First-principles data

Task: estimate the r²SCAN+rVV10 shifted to the HSE06 gap result for PtVSe4 [Cm, no. 8].
Answer: long-wavelength refractive index 3.90, high-frequency dielectric constant 15.2, optical constant n at 589 nm 3.98, birefringence in the long-wavelength limit 0.733, birefringence at 589 nm 0.966 and absorption threshold for vertical transitions at α = 1 μm⁻¹ 1.14 eV

Task: estimate the r²SCAN+rVV10 shifted to the HSE06 gap result for C14H18ClNO3 [P-1, no. 2].
Answer: long-wavelength refractive index 1.68, high-frequency dielectric constant 2.82, optical constant n at 589 nm 1.72, birefringence in the long-wavelength limit 0.275, birefringence at 589 nm 0.317 and Abbe's number 24

Task: estimate the r²SCAN+U shifted to the HSE06 gap result for CsV2MoO8 [P-1, no. 2].
Answer: long-wavelength refractive index 2.15, high-frequency dielectric constant 4.62, optical constant n at 589 nm 2.19, birefringence in the long-wavelength limit 0.151, birefringence at 589 nm 0.328 and absorption threshold for vertical transitions at α = 1 μm⁻¹ 1.40 eV

Q: What does r²SCAN+rVV10 shifted to the HSE06 gap give for Rb2Nb3Cl9 [C2/m]?
A: The long-wavelength refractive index is 2.37, the high-frequency dielectric constant is 5.60, the optical constant n at 589 nm is 1.94, the birefringence in the long-wavelength limit is 0.009, the birefringence at 589 nm is 0.119 and the absorption threshold for vertical transitions at α = 1 μm⁻¹ is 1.59 eV.

Q: What does r²SCAN+rVV10 shifted to the HSE06 gap give for TiSnO3 [P21/m, no. 11]?
A: The long-wavelength refractive index is 2.31, the high-frequency dielectric constant is 5.34, the optical constant n at 589 nm is 2.42, the birefringence in the long-wavelength limit is 0.155, the birefringence at 589 nm is 0.192 and the Abbe's number is 15.

Q: What does r²SCAN shifted to the HSE06 gap give for Tl2GeTe3O12 [R-3m, no. 166]?
A: The long-wavelength refractive index is 1.98, the high-frequency dielectric constant is 3.92, the optical constant n at 589 nm is 2.03, the birefringence in the long-wavelength limit is 0.049, the birefringence at 589 nm is 0.054 and the Abbe's number is 28.

Q: What does r²SCAN shifted to the HSE06 gap give for Tl2PtF5 [Immm, no. 71]?
A: The long-wavelength refractive index is 2.17, the high-frequency dielectric constant is 4.71, the optical constant n at 589 nm is 2.67, the birefringence in the long-wavelength limit is 0.920, the birefringence at 589 nm is 1.960 and the absorption threshold for vertical transitions at α = 1 μm⁻¹ is 2.59 eV.

Q: What does r²SCAN shifted to the HSE06 gap give for lithium tellurate [P4122, no. 91]?
A: The long-wavelength refractive index is 1.79, the high-frequency dielectric constant is 3.21, the optical constant n at 589 nm is 1.82, the birefringence in the long-wavelength limit is 0.012, the birefringence at 589 nm is 0.012 and the Abbe's number is 40.

Q: What does r²SCAN shifted to the HSE06 gap give for Li4RaAs2 [R-3m, no. 166]?
A: The long-wavelength refractive index is 2.78, the high-frequency dielectric constant is 7.75, the optical constant n at 589 nm is 3.43, the birefringence in the long-wavelength limit is 0.225, the birefringence at 589 nm is 0.355 and the absorption threshold for vertical transitions at α = 1 μm⁻¹ is 1.75 eV.

Task: estimate the r²SCAN shifted to the HSE06 gap result for Ca2AlRuO6 [P4/mmm, no. 123].
Answer: long-wavelength refractive index 2.51, high-frequency dielectric constant 6.30, optical constant n at 589 nm 2.98, birefringence in the long-wavelength limit 0.007, birefringence at 589 nm 0.124 and absorption threshold for vertical transitions at α = 1 μm⁻¹ 2.47 eV

Q: What does r²SCAN+rVV10 shifted to the HSE06 gap give for C17H16ClNO [P21, no. 4]?
A: The long-wavelength refractive index is 1.80, the high-frequency dielectric constant is 3.23, the optical constant n at 589 nm is 1.85, the birefringence in the long-wavelength limit is 0.313, the birefringence at 589 nm is 0.373 and the Abbe's number is 18.

Q: What does r²SCAN+U shifted to the HSE06 gap give for CrIrF6 [R-3, no. 148]?
A: The long-wavelength refractive index is 1.78, the high-frequency dielectric constant is 3.18, the optical constant n at 589 nm is 1.83, the birefringence in the long-wavelength limit is 0.032, the birefringence at 589 nm is 0.040 and the Abbe's number is 19.

Task: estimate the r²SCAN shifted to the HSE06 gap result for Na2PaMoO6 [C2/m, no. 12].
Answer: long-wavelength refractive index 2.25, high-frequency dielectric constant 5.06, optical constant n at 589 nm 2.26, birefringence in the long-wavelength limit 0.087, birefringence at 589 nm 0.369 and absorption threshold for vertical transitions at α = 1 μm⁻¹ 1.77 eV

Task: estimate the r²SCAN+rVV10 shifted to the HSE06 gap result for CsScCl2F2 [P4/mmm, no. 123].
Answer: long-wavelength refractive index 1.63, high-frequency dielectric constant 2.66, optical constant n at 589 nm 1.65, birefringence in the long-wavelength limit 0.100, birefringence at 589 nm 0.112 and Abbe's number 48

Q: What does r²SCAN+U shifted to the HSE06 gap give for TlCaCeBr6 [P-31c, no. 163]?
A: The long-wavelength refractive index is 1.71, the high-frequency dielectric constant is 2.92, the optical constant n at 589 nm is 1.73, the birefringence in the long-wavelength limit is 0.014, the birefringence at 589 nm is 0.014 and the Abbe's number is 42.

Q: What does r²SCAN+rVV10 shifted to the HSE06 gap give for Rb2KLaCl6 [P21/c, no. 14]?
A: The long-wavelength refractive index is 1.59, the high-frequency dielectric constant is 2.52, the optical constant n at 589 nm is 1.61, the birefringence in the long-wavelength limit is 0.004, the birefringence at 589 nm is 0.005 and the Abbe's number is 50.

Task: estimate the r²SCAN shifted to the HSE06 gap result for RaCa2(CO3)2F2 [Cmcm, no. 63].
Answer: long-wavelength refractive index 1.61, high-frequency dielectric constant 2.60, optical constant n at 589 nm 1.62, birefringence in the long-wavelength limit 0.118, birefringence at 589 nm 0.124 and Abbe's number 74

Q: What does r²SCAN shifted to the HSE06 gap give for NaBaUN3 [C2/c]?
A: The long-wavelength refractive index is 2.46, the high-frequency dielectric constant is 6.05, the optical constant n at 589 nm is 2.72, the birefringence in the long-wavelength limit is 0.401, the birefringence at 589 nm is 0.507 and the absorption threshold for vertical transitions at α = 1 μm⁻¹ is 2.41 eV.

Q: What does r²SCAN+rVV10 shifted to the HSE06 gap give for chlorogermane [Cmc21, no. 36]?
A: The long-wavelength refractive index is 1.70, the high-frequency dielectric constant is 2.89, the optical constant n at 589 nm is 1.73, the birefringence in the long-wavelength limit is 0.081, the birefringence at 589 nm is 0.087 and the Abbe's number is 40.

Task: estimate the r²SCAN shifted to the HSE06 gap result for RbCO3 [C2/c, no. 15].
Answer: long-wavelength refractive index 1.56, high-frequency dielectric constant 2.42, optical constant n at 589 nm 1.57, birefringence in the long-wavelength limit 0.234, birefringence at 589 nm 0.249 and Abbe's number 62

Task: estimate the r²SCAN+U shifted to the HSE06 gap result for CaUSi2O7 [C2, no. 5].
Answer: long-wavelength refractive index 1.74, high-frequency dielectric constant 3.03, optical constant n at 589 nm 1.76, birefringence in the long-wavelength limit 0.042, birefringence at 589 nm 0.045 and Abbe's number 48

Q: What does r²SCAN+rVV10 shifted to the HSE06 gap give for Ba3GeO [I4/mcm]?
A: The long-wavelength refractive index is 4.23, the high-frequency dielectric constant is 17.9, the optical constant n at 589 nm is 3.32, the birefringence in the long-wavelength limit is 0.659, the birefringence at 589 nm is 0.049 and the absorption threshold for vertical transitions at α = 1 μm⁻¹ is 0.33 eV.

Task: estimate the r²SCAN shifted to the HSE06 gap result for strontium zinc oxide [R-3m, no. 166].
Answer: long-wavelength refractive index 1.76, high-frequency dielectric constant 3.11, optical constant n at 589 nm 1.80, birefringence in the long-wavelength limit 0.163, birefringence at 589 nm 0.179 and Abbe's number 27

Task: estimate the r²SCAN+rVV10 shifted to the HSE06 gap result for LiCe2I6 [P-1, no. 2].
Answer: long-wavelength refractive index 2.29, high-frequency dielectric constant 5.24, optical constant n at 589 nm 1.99, birefringence in the long-wavelength limit 0.522, birefringence at 589 nm 0.274 and absorption threshold for vertical transitions at α = 1 μm⁻¹ 0.95 eV

Q: What does r²SCAN+rVV10 shifted to the HSE06 gap give for ordered USe1.5S0.5 [C2/m, no. 12]?
A: The long-wavelength refractive index is 2.82, the high-frequency dielectric constant is 7.96, the optical constant n at 589 nm is 3.71, the birefringence in the long-wavelength limit is 0.403, the birefringence at 589 nm is 1.533 and the absorption threshold for vertical transitions at α = 1 μm⁻¹ is 2.06 eV.

Q: What does r²SCAN shifted to the HSE06 gap give for aluminum phosphide [P42/mnm, no. 136]?
A: The long-wavelength refractive index is 2.66, the high-frequency dielectric constant is 7.06, the optical constant n at 589 nm is 2.84, the birefringence in the long-wavelength limit is 0.042, the birefringence at 589 nm is 0.065 and the absorption threshold for vertical transitions at α = 1 μm⁻¹ is 3.56 eV.
As measured, AlP (sphalerite, F-43m) has an electronic permittivity of 7.5 (derived from refractive index measurements). As measured, AlP (zincblende, F-43m) has a refractive index of 3 (298 K).

Q: What does r²SCAN+U shifted to the HSE06 gap give for KCrF6 [R-3]?
A: The long-wavelength refractive index is 1.69, the high-frequency dielectric constant is 2.87, the optical constant n at 589 nm is 1.75, the birefringence in the long-wavelength limit is 0.008, the birefringence at 589 nm is 0.011 and the Abbe's number is 16.

Task: estimate the r²SCAN shifted to the HSE06 gap result for K2PtU3O12 [R-3m, no. 166].
Answer: long-wavelength refractive index 2.07, high-frequency dielectric constant 4.29, optical constant n at 589 nm 2.16, birefringence in the long-wavelength limit 0.092, birefringence at 589 nm 0.105 and Abbe's number 15

Q: What does r²SCAN+rVV10 shifted to the HSE06 gap give for CuSO4 [Pban]?
A: The long-wavelength refractive index is 1.84, the high-frequency dielectric constant is 3.37, the optical constant n at 589 nm is 1.91, the birefringence in the long-wavelength limit is 0.234, the birefringence at 589 nm is 0.302 and the Abbe's number is 12.
Experimentally, CuSO4 (orthorhombic) has a refractive index of 1.739 (single value listed).

Task: estimate the r²SCAN+rVV10 shifted to the HSE06 gap result for ordered Rb0.25Na0.75CaCl3 [Im-3, no. 204].
Answer: long-wavelength refractive index 1.64, high-frequency dielectric constant 2.68, optical constant n at 589 nm 1.66, Abbe's number 46, absorption threshold for vertical transitions at α = 1 μm⁻¹ 6.81 eV and computed absorption onset energy minus bandgap 0.03 eV

Task: estimate the r²SCAN+rVV10 shifted to the HSE06 gap result for Li2(NH3)8Te2 [P-1, no. 2].
Answer: long-wavelength refractive index 1.79, high-frequency dielectric constant 3.20, optical constant n at 589 nm 1.86, birefringence in the long-wavelength limit 0.214, birefringence at 589 nm 0.265 and absorption threshold for vertical transitions at α = 1 μm⁻¹ 2.49 eV

Task: estimate the r²SCAN+rVV10 shifted to the HSE06 gap result for SrCaMnTe3 [Cmcm, no. 63].
Answer: long-wavelength refractive index 2.55, high-frequency dielectric constant 6.48, optical constant n at 589 nm 2.81, birefringence in the long-wavelength limit 0.022, birefringence at 589 nm 0.074 and absorption threshold for vertical transitions at α = 1 μm⁻¹ 2.63 eV